DFT results

HSE06 gives a Si dangling bond (backed by two O and one Si) with added O near the interface of SiO2 on Si(001) (model 2) (0.9 Å into the amorphous SiO2 from interface 1) (remark: one site in one model; a nearby site is lower; a lower state of another sort isn't counted; the site was built around H, so may be tight; a lower structure may be missing; the passivant also bonds to other atoms; not checked against measurements) a binding energy Eb referenced to an isolated O atom, positive for a bound state, with the defect charge unchanged at 0 of 6.66 eV and a binding energy Eb referenced to an isolated O atom, positive for a bound state, with the defect charge unchanged at -1 of 7.03 eV.